First-principles data

Q: What does HSE06 on r2SCAN+rVV10 geometries give for a superlattice of alternating rutile TiO2 and GeO2 layers in the (001) orientation (3 and 1 cation planes in turn, stress-free) (remark: not checked against measurements)?
A: The energy relative to 0.75 rutile TiO2 + 0.25 rutile GeO2 is 64.1 meV per formula unit.